| Crystal | Symmetry | Case | Theory | Remark | Result |
|---|---|---|---|---|---|
| Mg$_3$IrCu$_2$ | P-3m1 | neutral $\mathrm{Cu_{Mg}}$ center (next to 5 Cu and 3 Ir), 48-atom simulation cell | r2SCAN | - | average outward relaxation of the first-neighbor shell around the defect -0.132 Å; largest atomic shift in the host crystal 0.331 Å |
| SrPbSe2 | P4/mmm | (110) surface, 9.2 Å film | PBEsol | - | electron affinity 3.37 eV |
| (0 1 0) SrSbO$_2$Cl surface | P2$_1$/m | 12.5 Å thick | r2SCAN+rVV10 | - | surface formation energy 0.58 J/m^2 |
| MgCo6P4 | P-6m2 | Sb substituting for P (9-fold site), 1 in 12 | HSE06 | doubtful: it includes the strain energy of another functional's geometry | ΔE$_{sub}$ 3.15 eV |
| silver tetracyanoborate (AgBC$_4$N$_4$) | P-43m | - | evGW0@PBEsol | - | calculated energy band gap 8.18 eV |
| MgPtPd$_4$ | Cmmm | - | r2SCAN | - | calculated energy band gap 0.00 eV |
| Ta$_2$NbN$_3$ | P-6 | - | r2SCAN | - | length of lattice vector a 5.217 Å; lattice parameter c 2.913 Å |
| (0 1 0) Sc$_3$GaN$_4$ surface | C2/m | 6.2 Å thick | PET-MAD-S 1.6 (machine-learned potential) | - | surface formation energy 2.46 J/m^2 |
| (1 0 0) BaPtIn$_3$ surface | P4/nmm | 9.6 Å thick | r2SCAN | - | surface formation energy 0.73 J/m^2 |
| Ac$_2$NOCl | P3m1 | neutral $\mathrm{N_{i}}$ center, relative to the pure elements, supercell of 30 atoms | PBEsol | - | ΔE$_f$ 1.56 eV |
| (1 0 0) beta-tungsten diphosphide surface | - | 4.7 Å thick | r2SCAN | - | vacuum work function 4.62 eV |
| rock-salt gallium nitride | Fm-3m | $\mathrm{Na_{Ga}}$ center, 1 of 27 replaced | MACE-MPA-0 (machine-learned potential) | - | ΔE$_{sub}$ -0.67 eV |
| Cu$_9$AlIn$_2$ | Immm | - | PBEsol | - | calculated density 8.764 g cm⁻³; mean distance to the closest neighbouring atom 2.499 Å; length of lattice vector a 4.143 Å; length of lattice vector b 6.076 Å; lattice parameter c 12.47 Å; average distance from Al to its 8 nearest neighbors 2.460 Å |
| InAl$_2$P$_2$As | Cm | - | LDA | doubtful | CBM effective mass 0.33 m_0 |
| PdGa$_4$Al | I4/mcm | - | rSCAN | doubtful: it includes the strain energy of another functional's geometry | E$_f$ -0.28 eV/atom |
| MoRu3Ge4 | R3 | - | PBEsol | - | DOS within ~0.4 eV of E$_F$ 0.633 states/eV per atom |
| In2CuGa | P4/mmm | - | PET-OMAD-S (machine-learned potential) | - | volume per atom 19.4 Å^3/atom |
| Cs$_2$NaCrF$_6$ | Fm-3m | neutral $\mathrm{V_{Cr}}$ center, 40-atom simulation cell | revPBE0 | doubtful | calculated maximum gap around the Fermi energy 2.490 eV |
| Ir$_3$Ni$_4$ | I4/mmm | - | HSE06 | - | DOS within ~0.4 eV of E$_F$ 0.826 states/eV per atom |
| (1 1 0) MnFeNiGa surface | F-43m | 8.0 Å thick | TM | - | DOS within ~0.2 eV of E$_F$ 0.798 states/eV per atom; spin polarization near E$_F$ 10.69 %; maximum atom-resolved spin moment 3.325 μ_B |
| W$_2$SeTe$_3$ | P-3m1 | - | HSE06 | - | calculated maximum gap around the Fermi energy 0.877 eV; calculated highest occupied to lowest unoccupied eigenvalue gap 0.877 eV |
| RbAgBr3 | I4/m | neutral Rb vacancy, 30-atom cell, from the pure elements | PBEsol | - | ΔE$_f$ 4.34 eV |
| AgS$_2$ | Cc | neutral $\mathrm{V_{S}}$ center (site 4 of 4), 36-atom simulation cell | HSE06 | - | calculated maximum gap around the Fermi energy 2.086 eV; calculated highest occupied to lowest unoccupied eigenvalue gap 2.086 eV |
| Ba2IrO4 | I4/mmm | Rb substituting for Ba, 1 in 10 | MS-PBEl | doubtful: it includes the strain energy of another functional's geometry | ΔE$_{sub}$ 2.97 eV |
| strontium peroxide (SrO$_2$) | Immm | (1 0 0) surface, 10.5 Å thick | optB88-vdW | doubtful: it includes the strain energy of another functional's geometry | surface formation energy 1.01 J/m^2 |
| ErZn | - | (110) film, ca. 7 Å thick, outermost erbium exchanged for yttrium | r2SCAN | - | calculated energy band gap 0.00 eV |
| HfVO4 | P2/c | (010) surface, 10.2 Å film | r2SCAN | - | surface formation energy 0.99 J/m^2 |
| TiMo7 | R-3m | neutral Mo vacancy (site 3 of 3), 32-atom cell | r2SCAN | - | average outward relaxation of the first-neighbor shell around the defect -0.028 Å; largest atomic shift in the host crystal 0.085 Å |
| (1 0 0) SrAgZn$_2$In surface | Imm2 | 8.6 Å thick | optB86b-vdW | doubtful: it includes the strain energy of another functional's geometry | surface formation energy 0.87 J/m^2 |
| Ag$_2$SnSiTe$_4$ | Fmm2 | neutral $\mathrm{V_{Te}}$ center (site 1 of 2), relative to the pure elements, supercell of 32 atoms | MACE-MPA-0 (machine-learned potential) | - | ΔE$_f$ 1.28 eV |
| IrRh$_3$ | I4/mmm | $\mathrm{Au_{Rh}}$ center (site 1 of 2), 1 of 24 replaced | r2SCAN | - | DOS within ~0.4 eV of E$_F$ 1.148 states/eV per atom |
| W4Mo5 | I4/mmm | (110) surface, 20.0 Å film | PET-MAD-S 1.6 (machine-learned potential) | - | surface formation energy 3.15 J/m^2 |